DFT results

A Mo-for-Si substitution in 4H-SiC (4H, Si(k) site, neutral charge state, 2 unpaired electrons, defect concentration 1×10²⁰ cm⁻³) was studied in HSE06 (partly with r2SCAN force constants) + T-matrix and Boltzmann transport (remark: the same calculation in r2SCAN missed its lab check; leaves out scattering by the defect's spin or reorientation; from a small supercell, whose images affect the defect strongly), where its mean phonon-defect scattering rate at 2 THz (mass perturbation only) equals 0.50 ns⁻¹, its mean phonon-defect scattering rate at 3 THz (mass perturbation only) equals 3.5 ns⁻¹, its mean phonon-defect scattering rate at 4 THz (mass perturbation only) equals 19 ns⁻¹, its mean phonon-defect scattering rate at 6 THz (mass perturbation only) equals 320 ns⁻¹, its mean phonon-defect scattering rate at 8 THz (mass perturbation only) equals 91 ns⁻¹ and its mean phonon-defect scattering rate at 12 THz (mass perturbation only) equals 60 ns⁻¹.